First-principles data

Q: What does the RPA on formation and cohesion (on r²SCAN's orbitals) give for Ti₆BAs₂ [P-62m] (remark: from hcp Ti and grey As)?
A: The RPA formation energy is -0.83 eV/atom.

Q: What does hybrid DFT (HSE06) give for ErInO3 [P63cm] (remark: 4f levels left out)?
A: The theoretical direct band gap is 3.79 eV.

Task: estimate the r²SCAN+U result for BaCrF5 [P212121].
Answer: bulk modulus B 49 GPa

Q: What does hybrid DFT (HSE06) give for ScRhTe [F-43m]?
A: The theoretical direct band gap is 1.07 eV.

Task: estimate the DFT (r2SCAN) result for MoRhP [Pnma].
Answer: bulk modulus B 254 GPa

Q: What does r²SCAN+U give for LiMo3O(PO4)3 [P21/m]?
A: The net magnetic moment μ is 0.10 Bohr magnetons per atom.

Task: estimate the DFT (r2SCAN) result for irarsite (IrAsS) [P2₁3].
Answer: bulk modulus B 182 GPa

Task: estimate the HSEsol result for BaTa2O6 [P-31m].
Answer: theoretical band gap E_g 5.95 eV
When BaTa2O6 (orthorhombic) is measured, the band gap is 4.1 eV.

Task: estimate the G0W0 from r²SCAN (with r²SCAN's spin-orbit coupling added) result for Ca₃SnSe₄ [P4/mmm].
Answer: theoretical direct bandgap E_g,dir (G0W0 with SOC) 0.88 eV and theoretical difference between the direct and fundamental band gaps (G0W0+SOC) 0.00 eV

Task: estimate the DFT (r2SCAN) result for the (201) surface of TaNiB2 [Pnma] (no spin).
Answer: E_vac − E_F 4.77 eV

Q: What does r²SCAN+U give for Ni₇(PO₄)₆ [P-1]?
A: The crystal density is 4.14 g/cm^3, the energy relative to competing phases is 86 meV/atom and the DOS at E_F is 0.26 per eV per atom.

Q: What does DFT (r2SCAN) give for Hf₄C₃ [R-3m]?
A: The V/N is 14.2 Å³ per atom.

Task: estimate the DFT (r2SCAN) result for BaAg₂O₂ [I4₁/amd].
Answer: V/N 18.5 Å³ per atom

Task: estimate the DFT (r2SCAN) result for In₂Te [P-3m1].
Answer: V/N 31.1 Å³ per atom

Task: estimate the DFT (r2SCAN) result for TaPt₃ [Pm-3m] (nonmagnetic calculation).
Answer: theoretical band gap E_g 0.00 eV

Task: estimate the r²SCAN+U result for Na3Cu2FeO6 [C2/m].
Answer: maximum on-site magnetic moment 4.01 μB, μ_0M_s 0.00 T and lowest energy among non-FM spin configurations, referenced to FM -2 meV per magnetic atom